Simulation summary

| Crystal | Space group | measured | Functional | Incompressibility [GPa] |
|---|---|---|---|---|
| Fe2LiO8Rh3 | R-3m, No. 166 | - | r2SCAN+U | 187 |
| CN2NbTi2 | P63mc, No. 186 | - | r²SCAN | 298 |
| MgO6Rh2Ti | Pc, No. 7 | - | r2SCAN+U | 216 |
| CuNa2O2 | Immm, No. 71 | - | r2SCAN+U | 74 |
| F10Hf2O2Rb4 | C2/m, No. 12 | - | r2SCAN+rVV10 | 48 |
| MgPtSn | P63mc, No. 186 | - | r²SCAN | 76 |
| beta′-AgMg | - | bulk modulus = 65.5 GPa (beta', single crystal, 300 K, from single-crystal elastic constants) | r²SCAN | 71 |
| monoclinic molybdenum(IV) oxide | - | - | PBEsol | 280 |
| InSn7As2 | P1 | - | r2SCAN+rVV10 | 35 |
| BaLaO6ScZr | Pmc21, No. 26 | - | r²SCAN | 159 |
| At2Ge | P-3m1, No. 164 | - | r2SCAN+rVV10 | 19 |
| Ge2Ir2La4Sn3 | C2/m, No. 12 | - | r²SCAN | 74 |
| B6C6CaNa3 | P312, No. 149 | - | r²SCAN | 134 |
| N7Ti6Zr | R-3, No. 148 | - | r²SCAN | 282 |
| O4Ti3 | Cmc21, No. 36 | - | r2SCAN+U | 185 |
| BiHgNaSr | P4/nmm, No. 129 | - | r2SCAN+rVV10 | 28 |
| PdY | Cmcm, No. 63 | - | r²SCAN | 89 |
| GeSiB5 | C2 | - | r²SCAN | 160 |
| wurtzite AlAs | P63mc | AlAs (zincblende, F-43m): bulk modulus = 77 GPa | r2SCAN+rVV10 | 77 |
| Mn3Ta2V | P-3m1, No. 164 | - | r²SCAN | 252 |
| B8Hf3NTi2 | P-6m2, No. 187 | - | r²SCAN | 258 |
| NaGaSnP2 | P63mc | - | r2SCAN+rVV10 | 51 |
| IrZr | Cmcm, No. 63 | - | r²SCAN | 200 |
| Cs6H2Pd | P-3m1, No. 164 | - | r2SCAN+rVV10 | 3 |
| O6TiV2 | P42/mnm, No. 136 | - | r2SCAN+U | 254 |
| ScTe | Fm-3m | - | r²SCAN | 68 |
| BeMg2Se2Te | P3m1, No. 156 | - | r2SCAN+rVV10 | 53 |
| BaMgNdO6Ta | P21, No. 4 | - | r²SCAN | 139 |
| Br2OSr2 | Ibam, No. 72 | - | r²SCAN | 35 |
| O14Si4SrTa2 | Cm, No. 8 | - | r²SCAN | 97 |
| B4Cs5O12Sc2Tl | P-1, No. 2 | - | r²SCAN | 25 |
| Tc3H | R-3c | - | r²SCAN | 318 |